First-principles data

Ta$_{2}$Nb$_{2}$CN (space group P3m1, #156), (0001)-plane biaxial strain: +1%
functional: DFT-HSE06
density of electronic states g(E) within roughly 0.2 eV on either side of the Fermi level: 0.316 states/eV per atom
E$_{strain}$: 4.410 meV/atom
mean in-plane normal stress in the tension-positive convention: 4.893 GPa

SrBa3S4 (space group P4/mmm)
functional: PET-OMAD-S (machine-learned potential)
elastic stiffness c44: 17.31 GPa
Poisson's ratio (Voigt–Reuss–Hill average): 0.260
polycrystalline P-wave velocity: 4.284 km/s
shear sound speed (polycrystalline): 2.441 km/s
Debye temperature Θ$_{D}$ from the average sound velocity: 257.9 K